- amorphous GeSe2, reaction Ge-Se + H2S → Ge-SH + H-Se of one molecule with one Ge-Se bond, at one 2.39 Å bond picked as typical, with the attacked Ge bonded to 4 Se, and the leaving Se to 2 Ge at an angle of 80° to the bond: r2SCAN+rVV10 (remark: a learned potential made the glass) ZPE correction to the energy of the unreacted molecule next to the bond (relative to the free gas and bare glass) 0.07 eV, ZPE correction to the TS energy (relative to the gas-phase molecule and the empty glass) 0.04 eV, ZPE correction to the reaction energy (from the gas-phase molecule and pristine glass) 0.06 eV
- hydrogenated amorphous silicon carbide (a-SiC:H, 42 at.% H, Si40C44H60 cell), reaction Si-Si + CH3OH → Si-OCH3 + H-Si of one molecule with one Si-Si bond, site picked for a low transition state and a low product: 2.4 Å bond, attacked Si coordinated by 3 C and 1 Si, leaving Si coordinated by 3 C and 1 Si at 96°, 101°, 118° to the bond: r2SCAN+rVV10 (remark: the glass is a bond-switching model) ZPE correction to the energy of the unreacted molecule next to the bond (relative to the free gas and bare glass) 0.04 eV, ZPE correction to the TS energy (relative to the gas-phase molecule and the empty glass) -0.11 eV, ZPE correction to the reaction energy (from the gas-phase molecule and pristine glass) 0.04 eV